formula, case, functional, remark, "segregation energy at the most favourable site relative to the corresponding bulk RuAl site, negative if bound [eV]"
Mo on the Al site at the Σ3 (111)[1-10] symmetric tilt grain boundary of CsCl-type RuAl, 1.62 solutes per nm² of boundary, GGA-PBEsol, not checked against measurements; the solute's site lies off the boundary plane, 0.45